DFT results

According to r2SCAN, a Ga atom (bonded to 4 O at 1.82 to 1.87 Å) (the 3rd highest in coupling of 3 such) in InGaZnO₄ (amorphous, low density, 5.53 g/cm³) (defect-free, quenched sample 1) (remark: such values missed their lab check; a learned potential made the glass) has a C_Q(⁷¹Ga) of 12.7 MHz and an EFG tensor asymmetry of 0.43.